First-principles data

- Q³ α-cristobalite SiO$_{2}$(101) surface (4.9 SiOH nm⁻²), band of the Si-O stretch of O bonded to Hf and Si (mixed with the Hf-O stretch of O bonded to Hf and Si; one mode per cell) at the reacting site after the step Hf-O-H* + ZnEt2 → Hf-O-ZnEt* + C2H6 (earlier: HfCl4 binds at O-H and loses Cl as HCl, then H2O replaces the grafted group's Cl with OH, releasing HCl (three times)), simulation cell of 1.6 nm²: rev-vdW-DF2 (remark: the product may have lower forms) average length of the bonds undergoing the stretching vibration 1.621 angstrom
- amorphous HfO$_{2}$ surface carrying 6.7 × 10¹⁴ OH/cm², band of the antisymmetric Hf-O stretch of OH bonded to two Hf (one mode per cell) at the reacting site before the step O-H* + O-HfCl3* → (O)2HfCl2* + HCl (earlier: HfCl4 binds at O-H and loses Cl as HCl), simulation cell of 1.2 nm²: DFT-PBEsol (remark: one small patch, and a learned potential made the glass) average length of the bonds undergoing the stretching vibration 2.116 angstrom